## Fe3H22Mg4Yb4 [No. 215]
r2SCAN results
interband ε2 at 3 eV: 1.6
interband ε2 at 5 eV: 2.7

## Pt2Ta [No. 63]
r2SCAN results
interband ε2 at 3 eV: 26
interband ε2 at 5 eV: 13

## Al2BaSb2 [No. 166]
r2SCAN+rVV10 results
interband ε2 at 3 eV: 17
interband ε2 at 5 eV: 8.1

## W2Rh5Pt [Amm2]
r2SCAN results
interband ε2 at 3 eV: 39
interband ε2 at 5 eV: 10

## CuPPtSe2 [No. 36]
r2SCAN results
interband ε2 at 0.5 eV: 2.3
interband ε2 at 0.75 eV: 8.0
interband ε2 at 1 eV: 13
interband ε2 at 1.25 eV: 16
interband ε2 at 1.5 eV: 15
interband ε2 at 2 eV: 19

## MgZn2-type HoRe2
r2SCAN results
interband ε2 at 0.5 eV: 70
interband ε2 at 0.75 eV: 71
interband ε2 at 1 eV: 49
interband ε2 at 1.25 eV: 48
interband ε2 at 1.5 eV: 40
interband ε2 at 2 eV: 27

## Bi2Sc6SnTe3 [No. 12]
r2SCAN+rVV10 results
interband ε2 at 3 eV: 11
interband ε2 at 5 eV: 8.4

## Ge3Li2Pr2 [No. 63]
r2SCAN results
interband ε2 at 3 eV: 15
interband ε2 at 5 eV: 10

## Ba2PdRhZn6 [No. 225]
r2SCAN results
interband ε2 at 0.5 eV: 14
interband ε2 at 0.75 eV: 26
interband ε2 at 1 eV: 6.3
interband ε2 at 1.25 eV: 3.6
interband ε2 at 1.5 eV: 7.5
interband ε2 at 2 eV: 9.1

## CTiV2 [No. 63]
r2SCAN results
interband ε2 at 3 eV: 20
interband ε2 at 5 eV: 11

## GaGe2NiSr [No. 119]
r2SCAN results
interband ε2 at 0.5 eV: 27
interband ε2 at 0.75 eV: 36
interband ε2 at 1 eV: 23
interband ε2 at 1.25 eV: 27
interband ε2 at 1.5 eV: 24
interband ε2 at 2 eV: 21

## Zn22Zr [No. 227]
r2SCAN results
interband ε2 at 0.5 eV: 107
interband ε2 at 0.75 eV: 67
interband ε2 at 1 eV: 63
interband ε2 at 1.25 eV: 63
interband ε2 at 1.5 eV: 60
interband ε2 at 2 eV: 43

## GeSnTe2Y4 [No. 119]
r2SCAN+rVV10 results
interband ε2 at 3 eV: 10
interband ε2 at 5 eV: 8.3

## Ca2PtRuSn4 [No. 38]
r2SCAN results
interband ε2 at 3 eV: 13
interband ε2 at 5 eV: 8.3

## IrMgNd4 [No. 216]
r2SCAN results
interband ε2 at 3 eV: 12
interband ε2 at 5 eV: 4.5

## CuPd2Y2 [No. 71]
r2SCAN results
interband ε2 at 3 eV: 8.8
interband ε2 at 5 eV: 7.0

## In4Pd4Y3 [No. 71]
r2SCAN results
interband ε2 at 0.5 eV: 85
interband ε2 at 0.75 eV: 50
interband ε2 at 1 eV: 36
interband ε2 at 1.25 eV: 25
interband ε2 at 1.5 eV: 19
interband ε2 at 2 eV: 14

## Ga6Ir5 [No. 71]
r2SCAN results
interband ε2 at 3 eV: 13
interband ε2 at 5 eV: 7.3

## AlOTi3 [No. 221]
r2SCAN results
interband ε2 at 3 eV: 13
interband ε2 at 5 eV: 7.4

## Ga4Re [No. 229]
r2SCAN results
interband ε2 at 3 eV: 13
interband ε2 at 5 eV: 25

## CrCo2Ni9 [P4/mmm]
r2SCAN results
interband ε2 at 3 eV: 15
interband ε2 at 5 eV: 4.4

## LaZrPd2 [P4/mmm]
r2SCAN results
interband ε2 at 3 eV: 10
interband ε2 at 5 eV: 9.9

## Cu4InZn8 [No. 139]
r2SCAN results
interband ε2 at 3 eV: 8.3
interband ε2 at 5 eV: 4.3

## Ni2RhSb [No. 119]
r2SCAN results
interband ε2 at 0.5 eV: 63
interband ε2 at 0.75 eV: 37
interband ε2 at 1 eV: 35
interband ε2 at 1.25 eV: 32
interband ε2 at 1.5 eV: 27
interband ε2 at 2 eV: 18

## BBaIr [No. 64]
r2SCAN results
interband ε2 at 3 eV: 8.6
interband ε2 at 5 eV: 5.6

## MoZn2 [No. 227]
r2SCAN results
interband ε2 at 3 eV: 16
interband ε2 at 5 eV: 8.4

## EuGe2RhRu [No. 119]
r2SCAN results
interband ε2 at 0.5 eV: 47
interband ε2 at 0.75 eV: 28
interband ε2 at 1 eV: 18
interband ε2 at 1.25 eV: 19
interband ε2 at 1.5 eV: 19
interband ε2 at 2 eV: 16

## Al2Cu3Ni [No. 65]
r2SCAN results
interband ε2 at 0.5 eV: 45
interband ε2 at 0.75 eV: 23
interband ε2 at 1 eV: 9.6
interband ε2 at 1.25 eV: 7.2
interband ε2 at 1.5 eV: 7.0
interband ε2 at 2 eV: 12

## Pd15ZnBi4 [P4/mmm]
r2SCAN results
interband ε2 at 3 eV: 12
interband ε2 at 5 eV: 7.0

## Ag2Pd2Sr7 [No. 44]
r2SCAN results
interband ε2 at 0.5 eV: 45
interband ε2 at 0.75 eV: 36
interband ε2 at 1 eV: 33
interband ε2 at 1.25 eV: 27
interband ε2 at 1.5 eV: 17
interband ε2 at 2 eV: 7.4

## C4Nb3Zr [No. 166]
r2SCAN results
interband ε2 at 3 eV: 8.9
interband ε2 at 5 eV: 12

## InSb2Se [No. 160]
r2SCAN+rVV10 results
interband ε2 at 0.5 eV: 0.55
interband ε2 at 0.75 eV: 1.5
interband ε2 at 1 eV: 12
interband ε2 at 1.25 eV: 19
interband ε2 at 1.5 eV: 14
interband ε2 at 2 eV: 23